Crystal, Symmetry, experiment, Method, Maximum local spin magnetic moment μ_spin within a sphere [μ_B]
orthorhombic Fe5Si3, Cmmm, "Fe5Si3 (Mn5Si3 type, P63/mcm): ordered moment = 1.55 μB (for Fe, other of two inequivalent Fe sites)", r2SCAN, 2.87